Computed values

low-density amorphous InGaZnO₄ (5.24 g/cm³), O atom (bonded to 2 Ga and 1 Zn at 1.84 to 2.01 Å), defect-free, melt-quenched sample 8 by r²SCAN with semicore states (remark: such values missed their lab check; a learned potential made the glass) -> ¹⁷O quadrupolar coupling constant C_Q -5.00 MHz